Computed values

Crystal  Symmetry  Case  Theory  Remark  Calculated band-gap energy [eV]
Ba2 O6 Sn1 Ti1  P4/mmm, tetragonal  -  HSE  doubtful: the step to a band edge, which was taken from another method's bands, may not hold here  3.2
Al2 Nb1 O8 Ta1  Cm, monoclinic  ε_biax = +3.6% in the (001) plane, all other strains zero  GGA-PBEsol  -  3.6